bare Ru(0001) surface, reaction C5H7O2* + NH3 → Hacac + NH2* at a full inhibitor layer of acetylacetone (enol) (bound by Hacac → C5H7O2* + ½ H2; 2.5 per nm²), simulation cell cross-section 1.57 nm²
functional: optB88-vdW//r²SCAN+rVV10
remark: r2SCAN+rVV10 missed its lab check on layers' densities and losses
ΔE_r for forming the adsorbed products from the non-interacting reactants: -0.10 eV
ΔE_r for non-interacting reactants going to non-interacting products: 0.82 eV
reaction energy from the separated reactants to the separated products, with the surface annealed: 0.73 eV
byproduct desorption energy, E_des: 0.92 eV